Simulation summary

Calculations on the reaction Ru(C6H6)(tmm)* → Ru(cyclo[CCHCHCHCHCH])(tmm)* + H* on Ru(0001) (tmm: trimethylenemethane) with RPBE//rev-vdW-DF2 (remark: this method puts whole depositions too far uphill) yield a reaction energy (each species adsorbed separately) of -1.95 eV.